Calculated properties

Compound & Space group & System & Method & Remark & Heat of formation [eV atom⁻¹] & observed \\
\hline
Co$_{7}$LuCa$_{2}$P$_{3}$ & I-4m2 & - & r²SCAN & doubtful: the cell isn't fully relaxed & -0.4 & - \\
MnFe6 & C2/m & - & GGA-PBEsol & not the ground state; doubtful & 0.0 & - \\
ordered Hg$_{0.5}$Cd$_{0.5}$Se$_{0.5}$Te$_{0.5}$ & P3m1 & - & SOGGA & - & -0.3 & - \\
PbGeAs2 & I-42d & - & GGA-PBEsol & - & 0.1 & - \\
ordered CeCoSi$_{0.5}$Ge$_{0.5}$H & P4mm & - & RPA@r2SCAN & doubtful: it includes the strain energy of another functional's geometry & -0.6 & - \\
ordered Hf$_{0.8}$Zr$_{0.2}$S$_{0.2}$Se$_{1.8}$ & P3m1 & - & r2SCAN+D3(BJ) & - & -1.6 & - \\
Ga$_{2}$Sb$_{2}$NP$_{3}$ & P3m1 & - & GGA-PBEsol & - & 0.1 & - \\
Sn$_{2}$GeTeSe$_{3}$ & P1 & P1 site ordering, fraction of unlike pairs = 46% & r²SCAN & - & -0.3 & - \\
Ta3Pt4 & I4/mmm & - & rSCAN & doubtful: it includes the strain energy of another functional's geometry & -0.7 & - \\
wurtzite HgS & - & - & optB86b-vdW & - & -0.2 & HgS (P3121): formation enthalpy -0.302 eV/atom (298 K, red form) \\
SnSb$_{2}$Se$_{2}$Te$_{2}$ & I-4m2 & - & r²SCAN & - & -0.1 & - \\
Pt$_{6}$Zr$_{2}$B & Fm-3m & - & HSE & doubtful: it includes the strain energy of another functional's geometry & -0.9 & - \\
TlHgCuTe$_{3}$ & Cm & - & r²SCAN & - & -0.2 & - \\
ordered In$_{0.75}$Al$_{0.25}$P$_{0.5}$Sb$_{0.5}$ & Cm & - & PET-MAD-S 1.6 (machine-learned potential) & - & -0.3 & - \\
CSe$_{2}$ & Cmce & - & r2SCAN+rVV10 & - & 0.7 & - \\
AlIn$_{5}$P$_{5}$Sb & P3m1 & - & r²SCAN & - & -0.3 & - \\
Ge$_{6}$SnTe$_{8}$ & R-3 & - & r2SCAN+rVV10 & - & 0.0 & - \\
OsCrKO$_{6}$ & P312 & - & TM & doubtful: it includes the strain energy of another functional's geometry & -1.4 & - \\
Sr$_{4}$GeTeSe$_{4}$ & I4/m & - & GGA-PBEsol & - & -1.6 & - \\
Ca$_{4}$Mg$_{2}$As$_{2}$BiSb & Cm & - & PBEsol+D3 & doubtful: it includes the strain energy of another functional's geometry & -1.0 & - \\
W$_{3}$Ag & Fm-3m & - & GGA-PBEsol & - & 0.7 & - \\
B$_{6}$P$_{3}$BiSb$_{2}$ & P3m1 & - & GAM & - & 0.4 & - \\
Al$_{2}$CaTe$_{4}$ & P-42m & - & LDA & - & -0.6 & - \\
MgSr$_{3}$Ba$_{4}$Si$_{4}$ & Pm & - & WC & doubtful: it includes the strain energy of another functional's geometry & -0.4 & - \\